Calculated properties

* copper(II) hexafluorozirconate (C2/m, no. 12): mBEEF (remark: doubtful: it includes the strain energy of another functional's geometry) formation energy -3.18 eV/atom
* Mg₂Rh₃In (P4/mmm, no. 123): PET-OMat-S (machine-learned potential) formation energy -0.47 eV/atom
* TaO (Pm-3m): AM05 (remark: doubtful: it includes the strain energy of another functional's geometry) formation energy -2.03 eV/atom
* BaSrCdPBi (Cmc2₁, no. 36): hybrid DFT (HSE06) formation energy -0.97 eV/atom
* Cd2OS (Cm): DFT-PBEsol formation energy -0.79 eV/atom
* NaCuTiF₆ (P312, no. 149): DFT-PBEsol formation energy -2.74 eV/atom
* La₂YSc (R3m, no. 160): DFT-PBEsol formation energy 0.06 eV/atom
* Pt₃Cu (R3̄m, no. 166): DFT (r2SCAN) formation energy -0.09 eV/atom
* Cs₂Cu₆S₂TeSe (Cm, no. 8): hybrid DFT (HSE06) (remark: doubtful: it relaxed to a cell whose proportions differ from the given one's by over 8%) formation energy -0.61 eV/atom
* Cs₂HfBr₅I (I4mm, no. 107): DFT-PBEsol formation energy -1.77 eV/atom
* Ti4AuIn3 (P4/mmm): hybrid DFT (HSE06) (remark: doubtful: it includes the strain energy of another functional's geometry) formation energy -0.24 eV/atom
* Ag2SbF8 (C2/m): hybrid DFT (HSE06) (remark: doubtful: it includes the strain energy of another functional's geometry) formation energy -1.79 eV/atom
* Cs₂CuMnI₅Cl (Fmm2, no. 42): r²SCAN+rVV10 (remark: doubtful) formation energy -1.33 eV/atom
* V₂Ni₃ (Cmcm, no. 63): MACE-MPA-0 (machine-learned potential) formation energy -0.17 eV/atom
* Y₃ScIn₄ (P4/mmm, no. 123): rMS-RPBEl (remark: doubtful: it includes the strain energy of another functional's geometry) formation energy -0.55 eV/atom
* Ge₂Si₅C (Cm, no. 8): PET-OMat-S (machine-learned potential) formation energy 0.27 eV/atom
* La₅NS₄ (R3̄m, no. 166): DFT-PBEsol formation energy -2.07 eV/atom
* Co₂PdAl₃ (P4/mmm, no. 123): SevenNet-l3i5 (machine-learned potential) formation energy -0.73 eV/atom
* RbKAg₂Cl₆ (P1̄, no. 2): BEEF-vdW formation energy -1.16 eV/atom
* GeSbTe₃ (R3m, no. 160), freestanding sheet, 1L nanosheet: DFT (r2SCAN) (remark: doubtful: it includes the strain energy of another functional's geometry) formation energy -0.03 eV/atom
* RbCaCO₃F (P6̄m2, no. 187): r²SCAN+D3(BJ)-ATM formation energy -2.64 eV/atom
* La₄PdPtN₄ (Cmmm, no. 65): DFT-PBEsol formation energy -1.33 eV/atom
* AgCuGa₂Se₄ (I4̄, no. 82): DFT (r2SCAN) formation energy -0.55 eV/atom
* Co₈Ni₂Pt (C2/m, no. 12): hybrid DFT (HSE06) (remark: doubtful: it includes the strain energy of another functional's geometry) formation energy -0.17 eV/atom